Simulation summary

## monoclinic ordered In0.625Ga0.375Te0.125Se0.875 [Pm, monoclinic], neutral antisite Se on the Ga sublattice (site 3 of 3), 32-atom simulation cell
r2SCAN+D3(BJ) results
net magnetic moment of the simulation cell (spin only): 1 μB
maximum local spin moment: 0.424 μB

## tetragonal Ti3Ta2Ru4Co [P4mm, tetragonal]
r2SCAN results
density of electronic states g(E) within roughly 0.4 eV on either side of the Fermi level: 0.857 states/eV per atom

## monoclinic ScCoTiSi2(010) surface [C2/m, monoclinic], 7.7 Å thick layer
PBEsol results
workfunction: 4.3 eV

## tetragonal NbPd14Al [P4/mmm, tetragonal], neutral Pd vacancy (site 4 of 5), 32-atom host supercell, chemical potentials taken from the elemental phases
r2SCAN+SOC results
remark: doubtful: it includes the strain energy of another functional's geometry
defect formation energy: 1.2 eV

## NiPdAu4Sn8 [C2/m]
MACE-MPA-0 (machine-learned potential) results
volume per atom: 23 Å3/atom

## trigonal In2AlN3 [P3m1, trigonal], O-on-N substitution (site 2 of 6), substitution level 1/18
r2SCAN results
substitution energy E_sub: -2.1 eV

## rhombohedral BeCd3TeSe3 [R3m, rhombohedral]
HSE06 results
density ρ: 5.476 g cm⁻³
average nearest-neighbor distance ⟨d_NN⟩: 2.442 Å
unit cell dimension a: 8.437 Å
unit cell dimension c: 10.49 Å
average Se nearest-neighbor distance: 2.279 Å
average Te nearest-neighbor distance: 2.474 Å

## trigonal RbCdInCl6 [P312, trigonal]
HSE06 results
E_form: -1.5 eV/atom